Calculated properties

When the rhombohedral intermetallic LiAc2Ir3(0001) surface in R-3m, no. 166 is calculated with DFT-PBE, the workfunction is 2.46 eV.
We ran DFT-r2SCAN on the rutile tantalum dioxide(1 0 0) surface in P42/mnm, no. 136 and found that its workfunction is 4.42 eV.
When the cubic intermetallic Sc2RuAl(1 1 0) surface in Fm-3m, no. 225 is calculated with r2SCAN+rVV10, the workfunction is 3.87 eV.
We ran r2SCAN+rVV10 on the tetragonal intermetallic TiPd(1 0 1) surface in P4/mmm, no. 123 and found that its workfunction is 4.12 eV.
When the B2 osmium monosilicide(2 1 1) surface is calculated with DFT-r2SCAN, the workfunction is 4.99 eV.
When the orthorhombic intermetallic HfZr2(1 0 0) surface in Cmcm, no. 63 is calculated with DFT-r2SCAN, the workfunction is 3.04 eV.
We ran r2SCAN+rVV10 on the (041) surface of Ac2Pd2Hg in Cmmm and found that its workfunction is 2.99 eV.
When the (103) surface of CsPt2As2 in I4/mmm is calculated with r2SCAN+rVV10, the workfunction is 3.78 eV.